compound; space group; method; result
SrTi2SnO6; Fm-3m, No. 225; MACE-MPA-0 (machine-learned potential); "G_Hill 96.63 GPa; E_VRH 246.5 GPa; elastic tensor component C11 311.1 GPa; elastic tensor component C12 119.0 GPa; elastic tensor component C44 97.05 GPa"
15R-ZnS; R3m, No. 160; Stillinger-Weber (force field); energy relative to the P63mc phase 0.01 meV atom⁻¹
CaMgPt3O8; R3m, No. 160; MACE-MPA-0 (machine-learned potential); "elastic tensor component C44 22.20 GPa; polycrystalline Poisson's ratio ν (Hill average) 0.352; longitudinal acoustic velocity (polycrystalline average) 4.691 km s⁻¹; shear sound speed (polycrystalline) 2.241 km s⁻¹; θD from elastic constants 320.7 K"
Sc2GaAlO6; Cm; DFT (PBEsol); average Sc-site bond length (first coordination sphere) 2.108 angstrom